Cu4CoIn3Te8 (P-4) by revTPSS (remark: the magnetic order is undecided) → largest atomic moment 1.93 μB, magnetisation 0.05 T, size of the spin polarisation at Fermi level 79 %, lead of parallel spins over the best other order 4 meV per magnetic atom
Co27Mn26Lu (Pm-3m, No. 221) by r²SCAN → largest atomic moment 3.14 μB, magnetisation 2.09 T, size of the spin polarisation at Fermi level 73 %, lead of parallel spins over the best other order 28 meV per magnetic atom
MgNiTi2O6 (R3) by r2SCAN+U → largest atomic moment 1.69 μB, magnetisation 0.00 T, lead of parallel spins over the best other order -1 meV per magnetic atom
Ag2NiFeSe4 (I-4) by r2SCAN+rVV10 → largest atomic moment 3.34 μB, magnetisation 0.13 T, size of the spin polarisation at Fermi level 83 %
FeRbAs2O7 (P21/c, No. 14) by r2SCAN+U → largest atomic moment 4.04 μB, magnetisation 0.00 T, lead of parallel spins over the best other order -13 meV per magnetic atom
Lu2CoSe2O14Te2 (P-1, No. 2) by r2SCAN+U (remark: the magnetic order is undecided) → largest atomic moment 2.62 μB, magnetisation 0.11 T, lead of parallel spins over the best other order -1 meV per magnetic atom
Pd2Ni (C2221, No. 20) by r²SCAN → largest atomic moment 1.13 μB, magnetisation 0.43 T, size of the spin polarisation at Fermi level 66 %, lead of parallel spins over the best other order 52 meV per magnetic atom
Al6GeTcSi16O48 (P1, No. 1) by r2SCAN+rVV10 (remark: the magnetic order is undecided) → largest atomic moment 1.58 μB, magnetisation 0.04 T, lead of parallel spins over the best other order 0.0 meV per magnetic atom
OsW23N48 (C222) by r2SCANh (remark: the magnetic order is undecided) → largest atomic moment 0.34 μB, magnetisation 0.01 T
Zr2BeSiTe2 (P-4m2, No. 115) by r²SCAN (remark: the magnetic order is undecided) → largest atomic moment 0.26 μB, magnetisation 0.00 T, size of the spin polarisation at Fermi level 0.00 %, lead of parallel spins over the best other order -1 meV per magnetic atom
InSc15Fe7PbS32 (Cm, No. 8) by r²SCAN (remark: the magnetic order is undecided) → largest atomic moment 3.35 μB, magnetisation 0.04 T
Na22Sb7S31 (P1) by r²SCAN (remark: the magnetic order is undecided) → largest atomic moment 0.20 μB, magnetisation 0.01 T, lead of parallel spins over the best other order 0.0 meV per magnetic atom
platinum manganese (MnPt) (Pnma, No. 62) by r²SCAN → largest atomic moment 4.00 μB, magnetisation 0.00 T, size of the spin polarisation at Fermi level 0.00 %, lead of parallel spins over the best other order -194 meV per magnetic atom [experimental value: MnPt (P4/mmm): ordered moment = 4.3 μB (for Mn, atomically ordered)]
Cu6PtO8 (C2/m) by r²SCAN → largest atomic moment 0.55 μB, magnetisation 0.01 T, size of the spin polarisation at Fermi level 54 %
Fe16ZrHf3Sc4 (Cmm2, No. 35) by r²SCAN → largest atomic moment 2.49 μB, magnetisation 0.93 T, size of the spin polarisation at Fermi level 5 %, lead of parallel spins over the best other order 179 meV per magnetic atom
Ba3AlO (Imma) by SCAN (remark: the magnetic order is undecided) → largest atomic moment 0.09 μB, magnetisation 0.00 T, size of the spin polarisation at Fermi level 0.00 %, lead of parallel spins over the best other order -3 meV per magnetic atom
CrICl (Pmmn, No. 59) by r2SCAN+rVV10 → largest atomic moment 3.50 μB, magnetisation 0.00 T, lead of parallel spins over the best other order -20 meV per magnetic atom
Tl2Zr (P4/mmm, No. 123) by r²SCAN → largest atomic moment 0.32 μB, magnetisation 0.00 T, size of the spin polarisation at Fermi level 0.00 %, lead of parallel spins over the best other order -9 meV per magnetic atom
gadolinium(II) oxide (GdO) (P3m1, No. 156) by r2SCAN+rVV10 (remark: the magnetic order is undecided) → largest atomic moment 7.60 μB, magnetisation 0.92 T, size of the spin polarisation at Fermi level 15 %, lead of parallel spins over the best other order -3 meV per magnetic atom
Al2MnAs3 (R3m, No. 160) by r²SCAN → largest atomic moment 4.03 μB, magnetisation 0.36 T, size of the spin polarisation at Fermi level 100 %, lead of parallel spins over the best other order 10 meV per magnetic atom
Mn7Pt24Bi (Pm-3m) by r²SCAN (remark: the magnetic order is undecided) → largest atomic moment 4.20 μB, magnetisation 0.57 T, size of the spin polarisation at Fermi level 13 %, lead of parallel spins over the best other order -1 meV per magnetic atom
FeTeSe (P212121, No. 19) by r²SCAN → largest atomic moment 3.19 μB, magnetisation 0.00 T, size of the spin polarisation at Fermi level 0.00 %, lead of parallel spins over the best other order -32 meV per magnetic atom
Ru2Ag2O7 (Imma, No. 74) by r²SCAN (remark: the magnetic order is undecided) → largest atomic moment 0.97 μB, magnetisation 0.11 T, size of the spin polarisation at Fermi level 14 %
FeAs3 (P21/c, No. 14) by r²SCAN → largest atomic moment 0.50 μB, magnetisation 0.00 T, lead of parallel spins over the best other order -36 meV per magnetic atom